First-principles data

According to HSE06, an interstitial O atom near the interface of SiO<sub>2</sub> with GaN(1-100) (distance to interface 1 = 0.5 Å, in a-SiO<sub>2</sub>, CN(Si) = 2 at q = 0, CN(Si) = 2 at q = -2) (remark: one site in one model; the defect moves or rebonds away from this site; this method missed its lab check) has an isotropic part of the 14N hyperfine tensor at the atom with the largest spin, charge state -1 of 58.9 MHz.
According to r2SCAN+rVV10//rev-vdW-DF2, the CH<sub>3</sub>CHCHNCH<sub>3</sub>* → CH<sub>3</sub>CCHNCH<sub>3</sub>* + H* step on the (101) face of Al/Cu-terminated θ-CuAl<sub>2</sub> (remark: not checked against measurements; the surface itself rearranges) has a reaction energy E<sub>rxn</sub>, non-interacting separate adsorbates of -0.01 eV.
At the HSE06 level, lanthanum at the zirconium position (LaZr) in monoclinic zirconium(IV) oxide (overall spin moment 1 μB when the defect charge is 0, 0 μB when it is -1) (remark: the same atoms are lower as another defect; such energies were too low in their lab check) shows a vertical emission energy for radiative capture of an electron by the defect in charge state 0 of 2.94 eV.
At the BEEF-vdW on rev-vdW-DF2 geometries level, an ordered monolayer of the alkyne C12H5F17 (R-C≡CH → RCC* + ½ H2, R = 1H,1H,2H,2H-perfluorodecyl) on clean silver (111) surface (grafting density 3.47 molecules/nm², 1 per simulation cell) (remark: this kind of calculation missed its lab check; such changes were mostly too negative) shows an overlayer-induced change in work function ΔW of 0.57 eV.
According to r2SCAN ΔSCF, a Ga atom (neighbours O at 1.87, 1.88, 1.89 and 1.89 Å; nearest metal In at 2.90 Å; 2.15 Å from the defect) at an O vacancy (charge +2; the missing O was bonded to 1 In and 2 Ga; nearest metals Ga at 2.1 Å, Ga at 2.2 Å, In at 2.3 Å, Ga at 3.2 Å and In at 3.5 Å) in amorphous indium-gallium oxide (2:1 In:Ga) (remark: not checked against measurements; a learned potential made the glass; without the cell's charged background, about 0.2 eV higher per unit of positive charge) has a Ga 2p core-level binding energy shift relative to the Ga average in the defect-free film of 0.21 eV.
At the HSE06 on r2SCAN+rVV10 geometries level, rock salt GaN with As on 2.08% of the anion sites (fully relaxed Ga<sub>48</sub>N<sub>47</sub>As supercell) (remark: the same calculation in r2SCAN+rVV10 missed its lab check) shows a relative energy with respect to the wurtzite phase of 985.1 meV per formula unit.
At the LAK on r2SCAN geometries level, an O atom (bonded to 2 In and 1 Ga at 1.85 to 2.13 Å) in In-Ga-Zn oxide (amorphous, 4:1:1 metal atomic ratio) (pristine, quenched model 7) (remark: such values missed their lab check; a learned potential made the glass) shows a nuclear quadrupole coupling constant C_Q of ¹⁷O of 4.71 MHz.
According to r2SCAN on HSE06 geometries, the vacancy-manganese pair (VGa–MnGa) in wurtzite gallium mononitride (charge +1, spin 2, about C1 symmetry, nucleus: N with 3 Ga at 1.93 Å, 3.89 Å from the atom with the most spin) (remark: a state with opposed spins is lower; the ground state is unsure) has an e²Qq/h (¹⁴N) of 3.60 MHz and a local spin population from Voronoi analysis of 0.772 electrons.